First-principles data

| crystal | space group | method | result |
|---|---|---|---|
| MoZnLa2O6 | P-1 | HSE06 | calculated bandgap energy 1.87 eV |
| MoPbCsF6 | Imma | HSE06 | calculated Eg (direct) 3.36 eV |
| C5H16Cl2O9P2Zn | P-1 | HSE06 | calculated bandgap energy 6.26 eV |
| phosphoryl nitride | Cc | r2SCAN | density of states effective mass for electrons 0.82 m0; effective density of states at the conduction band edge at room temperature 1.9e+19 cm^-3; energy separation between the two lowest conduction bands 0.56 eV; mh* 2.5 m0; density of states effective mass of holes 2.9 m0; 300 K effective density of valence-band states NV 1.3e+20 cm^-3 |
| Y6Ge2TeSe3 | C2/m | r²SCAN+rVV10 | CIE 1976 lightness 63; a* value 2; CIELAB b* 0.00; CIELAB chroma 2 |
| Ga2ZnY3 | P-3m1 | r2SCAN | ε″ (interband, 0.5 eV) 17; ε″ (interband, 0.75 eV) 7.2; ε″ (interband, 1 eV) 15; ε″ (interband, 1.25 eV) 26; ε″ (interband, 1.5 eV) 34; ε″ (interband, 2 eV) 27 |
| InAu4Ag4 | I4/mmm | r2SCAN | Fermi-level DOS including spin-orbit effects 0.29 per eV per atom |
| Al2Zn2Au3 | C2/m | r2SCAN | C44 34.6 GPa; C55 30.9 GPa; C66 43.2 GPa; C15 30.8 GPa; C25 -16.2 GPa; C35 0.8 GPa |
| Sr3Ga3Al2 | Pnma | r2SCAN | ρλ product along the least favorable axis 52.9 ×10⁻¹⁶ Ω m² |
| ScIn7 | Fm-3m | r2SCAN | real part of the relative permittivity at 633 nm -29; dielectric loss factor ε″ at 633 nm wavelength 25 |
| CuCoGaO4 | Imma | r²SCAN+U | 4p orbital population per Ga atom (occupied states) 0.7; occupied Ga 4p band centre relative to the VBM -4.64 eV; 2p orbital population per O atom (occupied states) 5.0; occupied O 2p band centre relative to the VBM -3.52 eV |
| MnH2F4 | Fddd | r²SCAN+U | energy offset ΔE to the next same-spin valence band 0.45 eV |
| Sn2Sr3Si2 | Immm | r2SCAN | ε″ (interband, 3 eV) 17; ε″ (interband, 5 eV) 5.8 |
| sodium hexabromorhenate(IV) | R-3 | r²SCAN+rVV10 | C15 2.5 GPa |
| OsCoCsP2 | I-4m2 | r2SCAN | ε″ (interband, 3 eV) 7.3; ε″ (interband, 5 eV) 4.0 |
| C15H7F3N2OS | P-1 | r²SCAN+rVV10 shifted to the HSE06 gap | direct absorption onset at α = 1 μm⁻¹ 3.73 eV; calculated absorption edge offset above Eg 0.03 eV; direct absorption onset at α = 10 μm⁻¹ 3.82 eV; coefficient of direct absorption for 589 nm light 0.00 per μm; theoretical maximum power conversion efficiency of a 0.5 μm thick solar cell from direct absorption 0.5 % |
| YBaON | Pca21 | r2SCAN | bulk modulus 72 GPa |
| AuZr4S8 | F-43m | r2SCAN | first-neighbor distance r(Au–S) 2.44 Å; first-neighbor distance r(Zr–S) 2.56 Å |
| Ir3TiHf2 | Immm | r2SCAN | Hf 5d PDOS at EF (states/eV/Hf atom) 0.39; Ti 3d PDOS at EF (states/eV/Ti atom) 0.43; Ir 5d PDOS at EF (states/eV/Ir atom) 0.15 |
| Hf2CTe | R3m | r2SCAN | ρλ product along the least favorable axis 45.5 ×10⁻¹⁶ Ω m² |
| V2Co3Si | P63/mmc | r2SCAN | 3d orbital population per V atom (occupied states) 3.9; EF-referenced center of mass of the occupied V 3d partial DOS -1.85 eV; 3d orbital population per Co atom (occupied states) 7.9; EF-referenced center of mass of the occupied Co 3d partial DOS -2.39 eV; 3p orbital population per Si atom (occupied states) 3.2; EF-referenced center of mass of the occupied Si 3p partial DOS -4.48 eV |
| Nb4SiC2As | P-6m2 | r2SCAN | density of states at the Fermi level 0.30 per eV per atom |
| SnGaSr | P3m1 | r2SCAN | 4s orbital population per Ga atom (occupied states) 1.3; EF-referenced center of mass of the occupied Ga 4s partial DOS -6.67 eV; 4p orbital population per Ga atom (occupied states) 2.5; EF-referenced center of mass of the occupied Ga 4p partial DOS -2.73 eV; 5s orbital population per Sn atom (occupied states) 1.3; EF-referenced center of mass of the occupied Sn 5s partial DOS -7.81 eV |
| InZn4Ag8 | C2/m | r2SCAN | principal EFG component Vzz at the In site -3.99 ×10²¹ V/m²; ηQ(In) 0.33; magnitude of the In quadrupole coupling constant 74.6 MHz; highest In NQR frequency 12.3 MHz |